DFT results

* loss of one I atom from adsorbed SiCl2I to the Co/Si-terminated CoSi(100) surface, leaving SiCl2* and I*: rev-vdW-DF2 breaking Si-I bond distance at the TS 4.85 Å, ν‡ (magnitude of the imaginary frequency, fixed slab) 23 cm⁻¹, net Bader charge of the adsorbate at the transition state -0.14 e, zero-point vibrational energy correction to the forward reaction barrier 0.00 eV
* SiF2I2* → SiF2I* + I* on the Si-terminated C54-TiSi2(111) surface: rev-vdW-DF2 breaking Si-I bond distance at the TS 2.61 Å, ν‡ (magnitude of the imaginary frequency, fixed slab) 62 cm⁻¹, net Bader charge of the adsorbate at the transition state -0.19 e, zero-point vibrational energy correction to the forward reaction barrier -0.02 eV
* the reaction SiI3N(C(CH3)(NCH3))(CH3)* → SiI2N(C(CH3)(NCH3))(CH3)* + I* on Si-terminated MnP-type RhSi(011) (axes b < a < c): rev-vdW-DF2 breaking Si-I bond distance at the TS 2.78 Å, ν‡ (magnitude of the imaginary frequency, fixed slab) 11 cm⁻¹, net Bader charge of the adsorbate at the transition state -0.40 e, zero-point vibrational energy correction to the forward reaction barrier -0.01 eV
* the reaction SiI2CH2CHCH2* → SiICH2CHCH2* + I* on Si-terminated IrSi(011) (axes b < a < c): rev-vdW-DF2 (remark: the saddle has no imaginary mode on a rigid slab) breaking Si-I bond distance at the TS 2.80 Å, net Bader charge of the adsorbate at the transition state -0.81 e, zero-point vibrational energy correction to the forward reaction barrier -0.01 eV
* the reaction SiI2* → SiI* + I* on Si-terminated tetragonal WSi2(112): rev-vdW-DF2 (remark: the saddle is mainly another motion than the bond's breaking) breaking Si-I bond distance at the TS 2.63 Å, ν‡ (magnitude of the imaginary frequency, fixed slab) 19 cm⁻¹, net Bader charge of the adsorbate at the transition state -0.25 e, zero-point vibrational energy correction to the forward reaction barrier -0.01 eV